Computed values

When Mo2Ru2CAs3 in P3m1 is calculated with PET-MAD-S 1.6 (machine-learned potential), the lowest optical phonon at the zone centre (negative if imaginary) is 64.42 cm⁻¹.
When ordered In$_{0.5}$Ga$_{0.5}$Se in P4/mmm is calculated with PBEsol, the density is 6.323 g/cm³, the mean distance to the nearest neighbour is 2.799 Å, the lattice constant a is 4.009 Å, the lattice constant c is 5.598 Å and the mean distance from the Se site to its 6 nearest neighbours is 2.823 Å.
When Ge$_{2}$Ta$_{2}$O$_{7}$ in Fd$\bar{3}$m (fixed Sn$_{2}$Ta$_{2}$O$_{7}$ cell) is calculated with PBE, the mean distance to the nearest neighbour is 2.097 Å and the mean distance from the Ge site to its 2 nearest neighbours is 2.322 Å.
When Lu$_{2}$Mn$_{3}$Co$_{4}$C$_{3}$ in P6/mmm is calculated with PBE, the formation energy is -0.1 eV/atom.
We ran PBE on Mn$_{2}$PtNi$_{9}$ in P4/mmm and found that its density is 9.864 g/cm³, its mean distance to the nearest neighbour is 2.527 Å, its lattice constant a is 3.601 Å, its lattice constant c is 10.81 Å and its mean distance from the Mn site to its 12 nearest neighbours is 2.534 Å.
We ran SevenNet-l3i5 (machine-learned potential) on TaVS$_{5}$ in I4mm (at a pressure of 3 GPa) and found that its volume is 30 Å³/atom.
When willemite-II Si$_{3}$N$_{4}$ in I$\bar{4}$3d (uniaxially strained by +2% along [001]) is calculated with SevenNet-0 (machine-learned potential), the energy relative to the unstrained cell is 2.791 meV/atom and the uniaxial stress, positive in tension is 4.634 GPa.
When RhPt$_{2}$ in P$\bar{3}$m1 ((0001) plane strained biaxially by +2.25%, remaining dimensions unchanged) is calculated with PBE, the lowest optical phonon at the zone centre (negative if imaginary) is 71.23 cm⁻¹.